formula; space group; system; method; remark; result
K3Mo2Br9(0001); No. 176; outermost layer K, subsurface 3 Br; r2SCAN+U+rVV10; -; direction-averaged surface stress (tensile positive) 0.0 N/m
diamond (carbon); -; phosphorus on a lattice site next to tin on a lattice site; HSE06; -; "binding energy Eb (isolated defects minus complex) for Fermi level at the valence band maximum -2.58 eV; binding energy Eb (isolated defects minus complex) for Fermi level in the middle of the gap -2.58 eV; binding energy Eb (isolated defects minus complex) for neutral pair from neutral constituents -2.00 eV"
LaBiCu2O2Se2; No. 99; lead replacing bismuth; r2SCAN with HSE06 band edges; -; "acceptor ionization energy (−/0) 0.01 eV; trap depth Ec − Et (−/0) 1.00 eV"
Ca2Al2O5 (C2A); No. 69; calcium on the aluminum site, 8g (0.32, 0, 0), in the defect's most favourable growth limit; r2SCAN with HSE06 band edges; further charges may be stable; "formation energy in the +1 charge state with the Fermi level at the valence band maximum 2.44 eV; formation energy in the 0 charge state with the Fermi level at the valence band maximum 1.99 eV; formation energy in the -1 charge state with the Fermi level at the valence band maximum 3.29 eV"